Simulation summary

We ran HISS on near-interface Al_In plus H in an a-HfO2/a-In3GaZn2O8 stack (3.3 Å into the amorphous In3GaZn2O8 from interface 1) (remark: one site in one model; includes a wider rearrangement of the stack; its depth differs with its charge; the same calculation in HSE06 missed its lab check) and found that its (+3/+1) charge transition level above the VBM of amorphous In3GaZn2O8 is 1.03 eV. When missing O atom with 2 H atoms added, near the boundary of amorphous Al2O3 on amorphous In3GaZn2O8 (0.4 Å into the amorphous Al2O3 from interface 1) is calculated with HSE (remark: one site in one model; one charge is only metastable; the passivant doesn't stay bonded at the defect; this method missed its lab check), the (+4/+3) charge transition level above the VBM of amorphous In3GaZn2O8 is 4.91 eV and the (+4/+2) charge transition level above the VBM of amorphous In3GaZn2O8 is 2.76 eV.